Calculated properties

[DD-r2SCAN] monoclinic ZrO2 [P21/c], Ir on Zr's site, net spin 4 μB at charge +3 and 3 μB at charge +2 (remark: the spin is unsure; such values missed their lab check): effective phonon energy ħΩ in charge state +3, along the +3/+2 configuration coordinate = 34 meV, reorganization energy in charge state +2, from the optimized geometry of charge state +3 = 1.26 eV, Huang–Rhys S of the final charge state +2 after a vertical transition at the geometry of charge state +3 = 30, effective phonon energy ħΩ in charge state +2, along the +3/+2 configuration coordinate = 37 meV, PL band width W(0 K) for electron capture by the +3 state = 0.56 eV